Simulation summary

When a C atom (in a molecule with no bond to the surface; bonded to 3 H and C; one of 2 alike) of intact adsorbed iPrOH on α-cristobalite SiO2(101) with 2.4 OSiMe3 and 2.4 OH per nm² (coverage 0.61 per nm²) is calculated with r²SCAN+rVV10 (remark: one of several forms of this termination), the bond length C-H is 1.09 Å, the bond length C-C is 1.51 Å and the height above the adsorbate-free surface's top heavy atom is -0.1 Å.
When the etch step (*Si)2(*SiF)Si• + CH2F2(g) → (*Si)2(*SiF)SiF + CH2F(g) (the dangling bond taking F from CH2F2) on Si(100)-(2×1), with one F on each dimer atom (1.18 nm² cell) is calculated with transition-state theory on rev-vdW-DF2//r²SCAN+rVV10 (remark: r2SCAN+rVV10 missed its lab check on barriers; semilocal DFT tends to lower or remove radicals' barriers), the log10 of the rate of crossing the barrier in s⁻¹ (from the gas at 1 Torr, per free site, 25 °C) is -2.9, the log10 of the rate of crossing the barrier in s⁻¹ (from the gas at 1 Torr, per free site, 250 °C) is -0.4, the log10 of the rate of crossing the barrier in s⁻¹ (from the gas at 1 Torr, per free site, 600 °C) is 1.1, the log10 of the rate constant of crossing the barrier in s⁻¹ (from the adsorbed state, 25 °C) is 2.1, the log10 of the rate constant of crossing the barrier in s⁻¹ (from the adsorbed state, 250 °C) is 6.8 and the log10 of the rate constant of crossing the barrier in s⁻¹ (from the adsorbed state, 600 °C) is 9.4.
We ran transition-state theory on optB88-vdW//r²SCAN+rVV10 on the reaction Ru(tmm)(CO)3 → Ru(tmm)(CO)2* + CO* (Ru(tmm)(CO)3 = tricarbonyl(trimethylenemethane)ruthenium) at a full inhibitor layer of pyridine (bound by pyridine → C5H4N* + ½ H2; 4.6 per nm²) on clean Mo(110) (at a gas pressure of 10 Pa, in a 1.54 nm² simulation cell) (remark: not checked against measurements; from a constrained structure, not a true saddle; the final products' energy is unknown; with estimated vibrations) and found that its log10 of the net rate per site in s⁻¹, ignoring competing reactions (150 °C) is -31.4, its log10 of the net rate per site in s⁻¹, ignoring competing reactions (250 °C) is -26.0 and its log10 of the net rate per site in s⁻¹, ignoring competing reactions (350 °C) is -22.2.
We ran RPBE on Zn substituting for Ni at the Σ5 (310)[001] symmetric tilt grain boundary in CsCl-type NiAl (one solute atom per 0.78 nm²) (remark: not checked against measurements) and found that its Rice-Wang change in the work of separation per solute atom (negative if embrittling) (solute left where the cleavage finds it) is -1.04 eV.
We ran DFT (r2SCAN) on F occupying the oxygen site in a-InGaZnO4 cooled from the melt at 270 K/ps (O site coordinated by two Ga (1.88, 2.22 Å) and two In (2.18, 2.30 Å) in the pristine host, Fermi level at CBM, relative to ½F2 and ½O2) (remark: a learned potential made the glass; not checked against measurements; one site in one model; may include the glass's own relaxation) and found that its formation energy (charge +1) is -0.70 eV.
When the point defect Ti(i) in cubic aluminium antimonide (μ_i = μ_i(pure element) for every species) is calculated with r²SCAN+rVV10 with HSE06 band edges (remark: a lower state may be missing; not checked against measurements), the formation energy with Fermi level in mid gap is 0.95 eV and the most stable charge with Fermi level in mid gap is 1 e.
We ran ωB97M-V/SMD//B3LYP-D4 with no outer waters on MoO2(C2O4)2²⁻ (aq) (distorted octahedral, singlet, ligand bound by 4 carboxyl O; ligand, in any protonation state: oxalate) and found that its lowest Wiberg bond order from Mo to the ligand's carboxyl O is 0.29, its highest Wiberg bond order from Mo to the ligand's carboxyl O is 0.52, its lowest Wiberg bond order from Mo to oxo is 1.76 and its highest Wiberg bond order from Mo to oxo is 1.77.
When one Mo atom on suspended single-layer 1T-TiS2 with a closest-spaced pair of V_S, one per face is calculated with r²SCAN+rVV10 (remark: this method missed its lab check; the empty opening is metastable; a lower state that displaces an atom of the sheet isn't counted), the binding energy (at its deepest site, against the free atom, positive if bound) is 4.02 eV, the energy relative to bulk Mo (at its deepest site) is 1.97 eV and the energy relative to an adatom on the pristine sheet (at its deepest site) is 0.01 eV.